Calculated properties

| compound | case | theory | largest O–Si–O bond angle [degrees] |
|---|---|---|---|
| gaseous SiH(OEt)3⁺ | doublet, cation of: triethoxysilane | ωB97X-D3(BJ) | 115 |
| gaseous SiH(OMe)3 | name: trimethoxysilane | ωB97X-D3(BJ) | 113 |